With HISS, we obtain for YHfPt6 (P4/mmm) a near-Fermi-level density of states (DOS, window half-width ≈ 0.2 eV) of 0.314 states/eV per atom.
Calculations on hexagonal GaPdY (P-62m) (-2.4% biaxial strain in the (0001) plane) with WC (remark: doubtful) yield a near-Fermi-level density of states (DOS, window half-width ≈ 0.2 eV) of 0.693 states/eV per atom.